Computed values

Task: estimate the GGA-PBEsol result for LiCd₂GaSeS₃ (Cm, monoclinic).
Answer: bulk modulus 51 GPa

Q: What does HSE give for KNaLiRhH₆ (F4̄3m, cubic)?
A: The isotropic aggregate VS is 2.853 km s⁻¹ and the Debye temperature derived from elastic moduli is 427.2 K.

Task: estimate the LDA result for Zr₂Si (I4/mcm, tetragonal).
Answer: electronic DOS in a window of about ±0.4 eV centered on the Fermi energy 0.613 states/eV per atom

Task: estimate the r2SCAN+D3(BJ)-ATM result for a nanosheet of PdBr₃ (C2/m, monoclinic) (number of layers: 3) (remark: doubtful: the cells may differ in a second way, such as a distortion that only some of them made, so their differences needn't come from the stated change).
Answer: cleavage energy Ecl 0.22 J/m²

Q: What does HSEsol give for YScN₂ (C2, monoclinic)?
A: The theoretical largest gap near EF is 0.886 eV and the theoretical energy separation between the highest filled and lowest empty states is 0.886 eV.

Task: estimate the r2SCAN+rVV10 result for a neutral Si-site vacancy (V_Si) (site 3 of 3) in Fe₄TiSi₃ (P4/mmm, tetragonal) (32-atom host supercell).
Answer: theoretical energy separation between the highest filled and lowest empty states 0.000 eV

Q: What does r2SCAN-L give for Hf₃Zr₃FeBi₂ (P31m, trigonal)?
A: The electronic DOS in a window of about ±0.4 eV centered on the Fermi energy is 0.914 states/eV per atom.

Task: estimate the r²SCAN result for a N-on-C substitution (N_C) (next to 4 Si) in Ge₃Si₁₁C₂ (P1, triclinic) (1/4 substitution).
Answer: ΔE_sub -0.96 eV